[PBEsol] MnCoZn2 (P4/mmm): elastic stiffness coefficient c11 = 174.2 GPa, elastic stiffness coefficient c12 = 144.7 GPa, elastic stiffness coefficient c13 = 121.4 GPa, elastic stiffness coefficient c33 = 175.9 GPa, elastic stiffness coefficient c44 = 103.3 GPa, ν_VRH = 0.326
[PBEsol] Cu₂C₂N₂SeS (Pm), periodic 1/1 multilayer: directional harmonic mean hole mass ⟨1/mh*⟩⁻¹ = 0.560 mₑ, shear modulus (VRH average) = 16.38 GPa, VRH-averaged elastic modulus E = 44.47 GPa, ν_VRH = 0.358, longitudinal wave velocity of the polycrystalline aggregate = 4.678 km/s, polycrystalline transverse sound velocity = 2.201 km/s
[MACE-MPA-0+D3(BJ) (machine-learned potential)] BaSrLa₂N₂O₂ (R3m), periodic 1/1 multilayer: bulk elastic modulus = 96 GPa
[PBEsol+U] CaMnO₂ (P4/mmm), periodic 1/1 multilayer (remark: not the ground state): magnetic moment per atom = 1.25 μB per atom
[RPA@r2SCAN] NbMoB₄ (P6/mmm), periodic 2/2 multilayer: formation energy = -0.49 eV/atom
[RPA@PBEsol] MnRhZn₂ (P4/mmm) (remark: doubtful: it includes the strain energy of another functional's geometry): formation energy = -0.29 eV/atom
[WC] AgHgAlGaO4 (P3m1), 1 + 1 superlattice: DOS within ~0.4 eV of EF = 0.295 states/eV per atom
[DD-RSH-CAM] Pb₂H₂O₂ClBr (P3m1): photon energy at which the absorption coefficient reaches 10 μm⁻¹ = 5.312 eV, spectral reflectance at 589 nm = 11.56 %, n at 589 nm = 2.030, optical extinction coefficient at a wavelength of 589 nm = 0.000, n at 193 nm = 2.326, optical extinction coefficient at a wavelength of 193 nm = 1.225